| formula | case | theory | remark | result |
|---|---|---|---|---|
| BOC(CH3)(CHC(CH3)(O)) adsorbed on Mo(111) | - | rev-vdW-DF2 | - | net Bader charge on the adsorbate -1.57 e; work function change on adsorption (one adsorbate per 1.2 nm²) -0.37 eV; highest harmonic wavenumber of the adsorbate 3049 cm-1 |
| CHCCCHCCO adsorbed on the Ir(100) surface | - | rev-vdW-DF2 | - | net Bader charge on the adsorbate -0.80 e; work function change on adsorption (one adsorbate per 1.19 nm²) -0.30 eV; highest harmonic wavenumber of the adsorbate 3048 cm-1 |
| O3 adsorbed on Rh(211) precovered with 1.7 hfac per nm² | 1.78 nm² cell, hfac: hexafluoroacetylacetonate | rev-vdW-DF2 | it may split as it lands; the layer has a lower arrangement that the search missed; the search may have missed a lower arrangement of the layer | net Bader charge on the adsorbate -0.63 e; work function change on adsorption 0.12 eV; highest harmonic wavenumber of the adsorbate 803 cm-1 |